Mg2Ge2PBi3 [C2], +2.25% shear strain between [001] and [010] by hybrid DFT (HSE06) (remark: doubtful: the gap is so narrow that the bands may be crossed or inverted) -> calculated band gap 0.13 eV